First-principles data

compound & space group & system & method & remark & highest optical phonon frequency at Γ [cm⁻¹] \\
\hline
rhombohedral HNaSeZn & R$\bar{3}$m & +1.5% biaxial strain in the (11-20) plane, other dimensions held & r2SCAN meta-GGA & without LO-TO splitting & 1650 \\
tetragonal IrMo$_2$Zn & P4/mmm & on the lattice of Fe2IrZn & r2SCAN meta-GGA & without LO-TO splitting & 307 \\
trigonal As$_2$InN$_2$Sc$_3$ & P3m1 & - & HSE06 hybrid DFT & without LO-TO splitting & 648 \\
tetragonal Hf$_2$NbSb & P4/mmm & - & HISS & without LO-TO splitting & 213 \\